Computed values

Compound; Space group; Method; Remark; Enthalpy of mixing ΔH_mix from the Fm3̄m end members Cs₂AgInBr₆ and K₂AgInBr₆ [meV per atom]
CsKAgInBr6; F-43m; DFT (LDA); doubtful: the cell and its end members may not have kept one structure; 0.537